Simulation summary

A (0001)-oriented surface of MoTa<sub>2</sub>Ti<sub>6</sub> (P-3) (5.6 Å film) was studied in HSE06, where its computed band gap equals 0.00 eV.
The (110) surface of Co2AgAl3 (P4/mmm) (6.0 Å film) was studied in PBEsol, where its surface formation energy equals 1.94 J m⁻².